Crystal  System  Theory  Remark  Bader charge on Hf [e]  Total Bader charge of the ligands [e]  Displacement of the Hf atom away from the surface [Å]  Smallest bond length linking the hafnium atom to the surface [Å]  Residual coordination number of the Hf atom to the surface
pristine monoclinic HfO2(-111)  top Hf atom (originally bonded to 6 O) carrying 1 CF3COO (the surface has 1 H on its O atoms), 1.31 nm² cell  r2SCAN+rVV10  -  2.77  -0.78  0.04  2.07  6
HfF4(100) with one added HfF4 unit  added Hf atom (originally bonded to 6 F) carrying 2 PMe3, 1.52 nm² cell  r2SCAN+rVV10  a state may be metastable  2.70  0.45  0.45  2.07  3
amorphous HfO2 with 6.7 F per nm²  top Hf atom (originally bonded to 5 F and 1 O) carrying 1 hfac (the surface has 1 F fewer), 1.19 nm² cell  r2SCAN+rVV10  a state may be metastable; one patch of a glass that a learned potential made; the surface is metastable, as it has a lower form  2.84  -0.74  -0.34  2.00  7